Task: estimate the r²SCAN result for AgPd5S (P4/mmm, tetragonal).
Answer: mean Bader effective charge QB of Pd 0.04 e, mean Bader effective charge QB of Ag 0.14 e and mean Bader effective charge QB of S -0.32 e

Task: estimate the r²SCAN result for GeOTi3 (Cmcm, orthorhombic).
Answer: mean Bader effective charge QB of Ti 1.13 e, mean Bader effective charge QB of Ge -1.90 e and mean Bader effective charge QB of O -1.49 e

Task: estimate the r²SCAN+U result for BaNi(SO4)2 (C2/m).
Answer: mean Bader effective charge QB of Ba 1.73 e, mean Bader effective charge QB of Ni 1.48 e, mean Bader effective charge QB of S 4.09 e and mean Bader effective charge QB of O -1.42 e

Task: estimate the r²SCAN result for stannite Cu2CdGeSe4 (I-42m).
Answer: mean Bader effective charge QB of Cu 0.42 e, mean Bader effective charge QB of Cd 0.81 e, mean Bader effective charge QB of Ge 0.97 e and mean Bader effective charge QB of Se -0.65 e

Task: estimate the r²SCAN+U result for CrMn15O32 (C2/m, monoclinic).
Answer: mean Bader effective charge QB of Mn 1.99 e, mean Bader effective charge QB of Cr 2.06 e and mean Bader effective charge QB of O -1.00 e

Q: What does r²SCAN give for Ga3Pt4Sc2 (C2/m, monoclinic)?
A: The mean Bader effective charge QB of Sc is 1.67 e, the mean Bader effective charge QB of Pt is -1.25 e and the mean Bader effective charge QB of Ga is 0.55 e.

Task: estimate the r²SCAN+rVV10 result for C26H18Br4CuN4O2 (P-1, triclinic).
Answer: mean Bader effective charge QB of N -1.29 e, mean Bader effective charge QB of H 0.16 e, mean Bader effective charge QB of Cu 0.95 e, mean Bader effective charge QB of C 0.19 e, mean Bader effective charge QB of O -1.15 e and mean Bader effective charge QB of Br -0.33 e

Task: estimate the r²SCAN result for CuPt6Rh (C2/m, monoclinic).
Answer: mean Bader effective charge QB of Rh 0.29 e, mean Bader effective charge QB of Pt -0.13 e and mean Bader effective charge QB of Cu 0.47 e

Task: estimate the r²SCAN result for La3MgIn (Cmcm).
Answer: mean Bader effective charge QB of La 0.68 e, mean Bader effective charge QB of Mg -0.33 e and mean Bader effective charge QB of In -1.72 e

Task: estimate the r²SCAN result for Al2La6Pd (P-62m, hexagonal).
Answer: mean Bader effective charge QB of La 0.78 e, mean Bader effective charge QB of Pd -1.77 e and mean Bader effective charge QB of Al -1.45 e

Task: estimate the r²SCAN result for AsPt4Sb3Sr2 (P-4m2, tetragonal).
Answer: mean Bader effective charge QB of Sr 1.45 e, mean Bader effective charge QB of Pt -0.97 e, mean Bader effective charge QB of Sb 0.35 e and mean Bader effective charge QB of As -0.07 e

Q: What does r²SCAN give for Mn2Pd2Pt (Immm, orthorhombic)?
A: The mean Bader effective charge QB of Mn is 0.93 e, the mean Bader effective charge QB of Pd is -0.43 e and the mean Bader effective charge QB of Pt is -0.99 e.